We ran r2SCAN+rVV10 on Be-substituted rocksalt CaO (1 Be_Ca per 16-f.u. cell) (stress-free, space group R3m, pseudocubic axes a ≤ b ≤ c) (remark: not checked against measurements) and found that its unit-cell dimension a is 4.760 Å, its unit-cell edge length b is 4.760 Å, its c lattice parameter is 4.760 Å, its V/Z is 26.96 Å3 and its maximum deviation of the cell angles from 90° is 0.6 degrees.

When polar orthorhombic Hf$_{0.5}$Zr$_{0.5}$O$_{2}$ (space group Pca2_1) with 3.12% of the cations replaced by Ba and 6.25% by Ta (stress-free, one quasi-random Zr15Hf14Ta2BaO64 cell) is calculated with LDA (remark: not checked against measurements), the a-axis length is 5.214 Å, the cell parameter b is 5.014 Å and the c-axis lattice constant is 5.032 Å.

We ran GGA-PBEsol on polar Pca2₁ Hf$_{0.75}$Zr$_{0.25}$O$_{2}$ containing Ca on 3.12% of cation sites together with compensating O-site vacancies on 1.56% of O sites (stress-free, one quasi-random Hf23Zr8CaO63 cell) (remark: not checked against measurements) and found that its a-axis length is 5.239 Å, its cell parameter b is 5.029 Å and its c-axis lattice constant is 5.069 Å.

We ran LDA on sphalerite-type AlN with In and Lu occupying 4.17% and 4.17% of the cation sublattice, respectively (stress-free, one quasi-random Al44In2Lu2N48 cell) (remark: not checked against measurements) and found that its a-axis length is 4.395 Å.

We ran GGA-PBEsol on sphalerite-type Al$_{0.75}$Sc$_{0.25}$N with Mg and Hf occupying 4.17% and 4.17% of the cation sublattice, respectively (stress-free, one quasi-random Al32Sc12Hf2Mg2N48 cell) (remark: not checked against measurements) and found that its a-axis length is 4.530 Å.

We ran LDA on sphalerite-type Al$_{0.75}$Sc$_{0.25}$N with Mg and Si occupying 4.17% and 4.17% of the cation sublattice, respectively (stress-free, one quasi-random Al32Sc12Si2Mg2N48 cell) (remark: not checked against measurements) and found that its a-axis length is 4.461 Å.

We ran GGA-PBEsol on Cd-doped wurtzite ZnO with Cd on 8.33% of cation sites ((0001) film at +2% biaxial strain, one quasi-random Zn44Cd4O48 cell) (remark: not checked against measurements) and found that its a-axis length is 3.325 Å and its c-axis lattice constant is 5.137 Å.

We ran LDA on Al$_{0.75}$Sc$_{0.25}$N:O in the held-flat layered hexagonal structure, O on 6.25% of anion sites, compensating cation vacancies on 2.08% of cation sites (clamped to the wurtzite phase's (0001) plane at 0% biaxial strain, one quasi-random Al35Sc12N45O3 cell) (remark: not checked against measurements) and found that its a-axis length is 3.203 Å and its c-axis lattice constant is 4.394 Å.

When rock salt AlN with Mg on 12.5% of the cation sites and compensating vacancies on 4.17% of the N sites (stress-free, one quasi-random Al42Mg6N46 cell) is calculated with GGA-PBEsol (remark: not checked against measurements), the a-axis length is 4.091 Å.

When Zn/Ti co-substituted GaN in the layered hexagonal phase, kept flat, with cation-site fractions of 16.7% and 16.7%, respectively (clamped to the wurtzite phase's (0001) plane at -2% biaxial strain, one quasi-random Ga32Zn8Ti8N48 cell) is calculated with LDA (remark: not checked against measurements), the a-axis length is 3.117 Å and the c-axis lattice constant is 5.157 Å.